Simulation summary

An In atom (bonded to 5 O; 2.07 Å from the defect) at an O vacancy (charge +2; the missing O was bonded to 1 In and 3 Zn; nearest metals Zn at 1.9 Å, In at 2.1 Å, Zn at 2.2 Å, Zn at 3.1 Å and Zn at 3.2 Å) in In-Zn-O in the amorphous phase (In:Zn at. ratio 1:1) was studied in r2SCAN meta-GGA (remark: not checked against measurements; a learned potential made the glass; without the cell's charged background, about 0.2 eV higher per unit of positive charge; with the core hole its sign may differ), where its initial-state ΔBE(In 1s) vs. the In mean in the defect-free film equals 0.57 eV and its ΔE_B(In 1s, initial state) with respect to the same site in the defect-free cell equals 0.42 eV.
Within RPBE, the copper (111) surface with a quarter of its top-layer atoms replaced by lead (remark: the added element's arrangement is assumed) is found to have a WF of 3.82 eV.
Within r2SCAN+rVV10, AlMe2Cl adsorbed on Ru(0001), with a full layer of H in fcc hollows (coverage 0.99 per nm², intact) is found to have a surface distortion energy of 0.02 eV, an adsorbate deformation energy of 0.08 eV, an interaction energy between the deformed adsorbate and the deformed surface of -0.69 eV and a ΔE_c,nl on adsorption (nonlocal dispersion term) of -0.42 eV.
a regular Si-Si bond with added 2 H near the interface of SiO2 on Si(001) (model 2) (1.9 Å into the Si from interface 1) was studied in HISS (remark: one site in one model; one charge is only metastable; the defect moves or rebonds away from this site; the same calculation in HSE06 missed its lab check), where its +2/0 CTL with respect to the VBM of Si equals -0.66 eV and its +1/0 CTL with respect to the VBM of Si equals -1.70 eV.
Within HSE06+D3(BJ)//r2SCAN+rVV10, a 4-atom Ti cluster on monolayer WS2 (unreacted with the surface) (remark: the same calculation in r2SCAN+rVV10 missed its lab check) is found to have an energy of the heaped or upright form less the flat-lying form of 0.28 eV.
the gas-phase dissociative ionization e⁻ + GaH2(NMe2) → GaH2⁺ + NMe2 + 2 e⁻ was studied in ωB97M-V//ωB97X-D3(BJ) (remark: not checked against measurements), where its thermodynamic threshold energy at 0 K equals 10.36 eV.
Within PBE0-D3(BJ)//ωB97X-D3(BJ), the electron-capture-induced dissociation of vapor-phase Rh(O2CH) into O2CH and Rh⁻ (remark: not checked against measurements; an atom's spin-orbit lowering may be too small) is found to have a thermodynamic threshold energy at 0 K of 2.60 eV.
rock salt Al0.67Sc0.33N with Y on 12.5% of the cation sites (stress-free, one quasi-random Al26Sc16Y6N48 cell) was studied in r2SCAN+rVV10, where its effective CN of N equals 5.4 and its mean bond length around N equals 2.132 Å.
A substitutional Zn impurity at the Co site in cobalt monosilicide (CoSi) [P213, #198] was studied in LAK + defect scattering theory (remark: not checked against measurements; only the initial slope, as a whole at.% may add far less; may not be converged with the cell's size), where its residual resistivity increase per at.% of defects, dilute limit equals 887 μΩ cm per at.%.
P on Si's site next to interstitial O in β-Si3N4 [P63/m] (in its lowest form at each charge) was studied in r2SCAN meta-GGA (remark: not checked against measurements), where its Ω_rel at q = 0 equals 2.2 Å3.
The reaction Si-N + HF → Si-F + H-N of one molecule with one Si-N bond in Si4O5N2 in non-crystalline form (at one 1.73 Å bond picked as typical, with the attacked Si bonded to 2 O and 2 N, and the leaving N to 3 Si at angles of 131° and 131° to the bond) was studied in rev-vdW-DF2 on r2SCAN+rVV10 geometries (remark: the same calculation in r2SCAN+rVV10 missed its lab check on reaction energies; a learned potential made the glass; the attacked bond doesn't fully break), where its overall reaction energy from the free gas molecule and guest-free glass to the product (negative if downhill) equals -0.15 eV.
SrSn4 [Cmcm] (r2SCAN structure, axes a < c < b) was studied in r2SCAN + Boltzmann transport with a constant mean free path (remark: this method missed its lab check; the bands' parts of the mean Hall coefficient nearly cancel, so unequal scattering could change even its sign), where its Hall carrier density at 295 K from the absolute value of the average Hall coefficient equals 7.18 ×10²² cm⁻³ and its μ_H(295 K) per nm of mean free path equals 0.593 cm2/V·s.
Within ωB97M-V//r2SCAN+rVV10, the reaction Ga* + 3 F* → Ga vacancy + GaF3(g) at a top Ga atom (originally bonded to 5 F) on amorphous GaF3 (1.39 nm² cell) (remark: not checked against measurements; one site of one small amorphous model) is found to have an energy required for desorption of the etch product of 2.98 eV.
Within DD-r2SCAN, a substitutional Mo impurity at the Hf site in monoclinic hafnia [P21/c, #14] (net spin 2 μB at charge -2 and 1 μB at charge -3) (remark: one charge is never the lowest (negative U)) is found to have a (2−/3−) level relative to the valence band maximum of 6.27 eV and a (2−/3−) level's depth below the conduction band minimum of 0.31 eV.
A Zn atom (bonded to 4 O; 2.78 Å from the defect) at an O vacancy holding two H (charge 0; as two H on metals; the missing O was bonded to 2 In, 1 Ga and 1 Zn; nearest metals Ga at 1.7 Å, Zn at 2.0 Å, In at 2.2 Å, In at 2.6 Å and Zn at 3.3 Å) in amorphous InGaZnO4 cooled from the melt at 3 K/ps was studied in r2SCAN meta-GGA (remark: not checked against measurements; a learned potential made the glass; with the core hole its sign may differ), where its initial-state ΔBE(Zn 1s) vs. the Zn mean in the defect-free film equals 0.23 eV and its ΔE_B(Zn 1s, initial state) with respect to the same site in the defect-free cell equals 0.13 eV.
The reaction O-[C3H9Si]* + MoO2Cl2 → O-MoOCl2(O[C3H9Si])* at a full inhibitor layer of (dimethylamino)trimethylsilane (bound by SiMe3(NMe2) + H* → SiC3H9* + C2H7N; 2.8 per nm²) on amorphous SiO2 surface with an OH density of 4.1 nm⁻² (1.45 nm² cell) was studied in rev-vdW-DF2//r2SCAN+rVV10 (remark: not checked against measurements; an unconfirmed saddle; one patch of a glass that a learned potential made; the slab has a lower form), where its apparent activation energy relative to the separated reactants equals 1.13 eV and its reaction barrier from the adsorbed state equals 1.50 eV.
Within r2SCAN meta-GGA, interstitial Ti in 4H-SiC [P63mc] (in the lowest form on its migration path) (remark: the supercell may bias an open shell's anisotropy; not checked against measurements) is found to have a lowest principal value of the elastic dipole tensor for q = +2, E_F = E_VBM (positive = expansive) of 9.2 eV, an elastic dipole P_mid (intermediate eigenvalue, positive for outward expansion of the crystal), charge +2, E_F = VBM of 23.0 eV and a highest principal component of the elastic dipole tensor, P_max (charge state +2, Fermi level at the valence band maximum, positive for expansion of the host) of 23.0 eV.
Within rev-vdW-DF2, bond scission in Ta(CH3O)3(NH2)* to give Ta(CH3O)3* and NH2* on the N-terminated ε-TaN(10-11) slab (remark: this method puts whole depositions too far uphill) is found to have a reaction energy for separately adsorbed reactants and products of -0.26 eV.
Within r2SCAN+rVV10//rev-vdW-DF2, SiI2(ads) on Ti5Si3(0001) with Si/Ti termination (remark: the same calculation in rev-vdW-DF2 missed its lab check; run without spin, with rev-vdW-DF2's change with spin added; the program warned about an electronic state; some starts fell apart, so it may be short-lived) is found to have an adsorbate binding energy (negative = attractive) of -4.24 eV and a formation energy (gas-phase references: HI, SiH4, H2) of -4.06 eV.
Within transition-state theory with Eckart tunneling on ωB97M-V//ωB97X-D3(BJ), the gas-phase reaction MoO2Br2 + SiF(OSiH3)3 → MoO(OSi(OSiH3)3)Br2F (second reactant: a molecular model of a fluoride; surface modeled: silica) (remark: not checked against measurements; part of the path wasn't followed, so the barrier may be higher) is found to have a log₁₀[k_∞(100 °C)/(cm³ molec⁻¹ s⁻¹)] of -28.7, a log₁₀[k_∞(200 °C)/(cm³ molec⁻¹ s⁻¹)] of -26.2, a log₁₀[k_∞(300 °C)/(cm³ molec⁻¹ s⁻¹)] of -24.5 and a log₁₀[k_∞(400 °C)/(cm³ molec⁻¹ s⁻¹)] of -23.3.
Within r2SCAN on r2SCAN+rVV10 geometries, the reaction Si-O + HF → Si-F + H-O of one molecule with one Si-O bond in amorphous SiO_x network with stoichiometry x = 1.75 (represented by Si40O70) (at one 1.63 Å bond picked for a low product, with the attacked Si bonded to 4 O, and the leaving O to 2 Si at an angle of 139° to the bond) (remark: barely checked against measurements; the glass is a bond-switching model; probably about 0.2 eV too low, to judge by coupled cluster on molecules) is found to have an energy of the transition state with respect to the separated reactants (free molecule and glass) of 0.89 eV and a reaction barrier measured from the molecule's most stable state beside the bond of 1.22 eV.
Within rev-vdW-DF2, the reaction Ir(C2H4)2Cp(g) + 2 Al(CH3)3(g) → IrAl(s) + AlCp(g) + 7/2 C2H4(g) + 3 CH4(g) (remark: this method missed its lab check, putting depositions too far uphill) is found to have a ΔE_elec of reaction of -1.70 eV, a Gibbs reaction energy at 200 °C, all gases at 1 bar each of -4.22 eV, a Gibbs reaction energy at 300 °C, all gases at 1 bar each of -4.73 eV and a Gibbs reaction energy at 400 °C, all gases at 1 bar each of -5.21 eV.
Within B2GP-PLYP-D3(BJ)//ωB97X-D3(BJ), the gas-phase dissociation Rh(Me-amd)(C2H4) → Rh(C2H4) + Me-amd (Me-amd: N,N'-dimethylacetamidinato) (remark: not checked against measurements) is found to have a BDE(0 K) of 3.36 eV.
Within detailed balance with unit sticking on optB88-vdW//rev-vdW-DF2, Si-terminated hexagonal MoSi2(10-11) with adsorbed SiH3Br (remark: the same calculation in rev-vdW-DF2 missed its lab check on binding energies) is found to have a common logarithm of the desorption rate coefficient k_des in s⁻¹ at 200 °C of 10.9, a common logarithm of the desorption rate coefficient k_des in s⁻¹ at 300 °C of 11.5 and a common logarithm of the desorption rate coefficient k_des in s⁻¹ at 400 °C of 12.0.